First-principles data

| formula | symmetry | functional | magnetic moment [Bohr magnetons per atom] |
|---|---|---|---|
| Cs2CrMnF10 | No. 26 | r2SCAN | 0.00 |